First-principles data

cubic InN by DFT (PBEsol) → total energy per atom referenced to the wurtzite (B4) structure 10.86 meV atom⁻¹